Computed values

Compound	Space group	Case	Functional	Surface energy [J/m2]
B2 TiOs (100) surface	-	-	r2SCAN	3.4
Sc3ZrO6	P21/m	(10-3) surface	r2SCAN+rVV10	1.7
Zr₃TiO₈ (112) surface	I4̄2m, No. 121	-	r2SCAN	1.3
powellite (CaMoO₄)	-	(112) slab	r2SCAN	0.6